DFT results

Crystal; System; Functional; Remark; Result
a 5-atom In cluster on monolayer MoTe2; lowest flat-lying form; r2SCAN+rVV10; -; "closest In···In contact within the cluster 2.94 Å; nearest-neighbor distance to a surface Te atom 2.99 Å; qB(cluster) 0.72 e; total Hirshfeld spin moment of the cluster 0.0 Bohr magnetons; adhesion energy from a single-point free-cluster reference at the supported geometry (positive if bound) 2.40 eV"
Ir(hfac)(CO)2 adsorbed on Ir(211) precovered with 2.2 Si per nm²; 1.82 nm² cell, hfac: hexafluoroacetylacetonate; rev-vdW-DF2; -; "shortest adsorbate-to-substrate Ir–Si bond distance 2.38 Å; shortest iridium-iridium bond from adsorbate to surface 2.80 Å; shortest adsorbate-to-substrate C–Ir bond distance 1.97 Å; shortest adsorbate-to-substrate O–Si bond distance 1.92 Å; shortest adsorbate-to-substrate O–Ir bond distance 2.11 Å; longest Ir–C bond in the adsorbed species 1.97 Å"
intermediate of the gas-phase ligand exchange PtH2(CH3)Cp + AlH3 → PtH3Cp + AlH2(CH3); singlet spin state, old bonds retained alongside the new; PW6B95-D3(BJ)//ωB97X-D3(BJ); not checked against measurements; ΔH_298 with respect to the isolated reactants -25.5 kJ mol⁻¹
cleavage of the W–O bond by aqueous HF2⁻ in the WO2(OH)-OWO2OH cluster model of WO3; 3 additional explicit H₂O, etchant at 1 mol L⁻¹, path starting with binding of the new group at the metal center; ωB97M-V/SMD//B3LYP-D4; "this method missed its lab check; the metal has fewer neighbors than in many solids, so may react far more easily than its film; the metal may hold too few waters; ωB97M-V's barriers on metals are below measured ones; forms with a further bridge, which can be much lower, were left out"; "effective activation Gibbs energy at 25 °C (maximum rise above the lowest preceding minimum, reactants included) 52.7 kJ mol⁻¹; log10 of the per-bond transition state theory rate in s⁻¹ at 25 °C in 1 M etchant 3.6"